formula & space group & system & functional & result \\
\hline
Al6Pd5 (110) surface & No. 12 & film thickness 11.0 Å & PBEsol & surface energy 1.72 J/m^2 \\
YB2C2 & I4/mcm & - & r2SCAN+D3(BJ) & E_form -0.59 eV atom⁻¹ \\